DFT results

We ran rev-vdW-DF2 on a (010)-oriented surface of dinickel silicide (Ni2Si) in #59 (3.8 Å thick layer) and found that its mean density of states in a window of roughly ±0.2 eV centred on E_F is 1.002 states/eV per atom.
When Fr1 H2 Na1(100) surface in #129 (4.5 Å thick layer) is calculated with DFT-HSE06, the ionisation energy is 4.4 eV.
We ran DFT-r2SCAN on Ba3 Ga2 Pd2(100) surface in #71 (6.5 Å thick layer) and found that its mean density of states in a window of roughly ±0.2 eV centred on E_F is 0.733 states/eV per atom.
We ran BEEF-vdW on the (001) surface of ScGa2AlO6 in C2/c (5.2 Å film) and found that its computed E_g is 2.8 eV.
We ran DFT-HSE06 on a film, in (010) orientation, of Ga3 Mg2 Ni1 (slab thickness of about 8 Å, surface indexed in the ordered cell) (remark: doubtful) and found that its mean density of states in a window of roughly ±0.2 eV centred on E_F is 0.308 states/eV per atom.
We ran r2SCAN+SOC on Ga3 La1(001) surface in #12 (13.9 Å thick layer) (remark: doubtful: it includes the strain energy of another functional's geometry) and found that its specific surface energy is 1.0 J/m^2.
We ran DFT-PBEsol on Ga2 Mn2 Si1 in #164 and found that its magnetic moment is 0.7 μB per atom.
When Bi1 F2 Sr2(101) surface in #139 (15.5 Å thick layer) is calculated with DFT-HSE06, the computed E_g is 0.0 eV.
When a (001)-oriented surface of manganese disilicide (MnSi2) in #139 (11.0 Å thick layer) is calculated with DFT-r2SCAN (remark: doubtful), the work function φ is 4.8 eV.
We ran PET-MAD-S 1.6 (machine-learned potential) on TaNb5W2 in I4/mmm and found that its ΔH_f is 0.0 eV atom⁻¹.
We ran DFT-r2SCAN on a neutral missing Ru atom (VRu) in Al4 Cu2 Ni1 Ru1 in #38 (32-atom simulation cell) and found that its mean density of states in a window of roughly ±0.4 eV centred on E_F is 0.289 states/eV per atom.
When Ge1 Os1 Sc1(10-10) surface in #189 (12.0 Å thick layer) is calculated with HSEsol (remark: doubtful: it includes the strain energy of another functional's geometry), the specific surface energy is 2.6 J/m^2.
We ran DFT-HSE06 on a (100)-oriented surface of SFRO (Sr2FeReO6) in #87 (8.3 Å thick layer) (remark: doubtful) and found that its magnetic moment is 0.4 μB per atom.
We ran BEEF-vdW on a neutral Mn-on-Ni antisite (MnNi) in Fe3 Mn3 Ni1 in #160 (vs. pure elements, 28 atoms/cell) (remark: doubtful: it includes the strain energy of another functional's geometry) and found that its formation enthalpy is -0.2 eV.
When Fe10CoPd in C2/m is calculated with DFT-r2SCAN, the cell volume per atom is 12 Å^3/atom.
When a neutral missing Al atom (VAl) (11-fold site) in Al5 Co1 Nb1 in #123 (vs. pure elements, 28 atoms/cell) is calculated with DFT-r2SCAN (remark: doubtful), the formation enthalpy is 1.7 eV.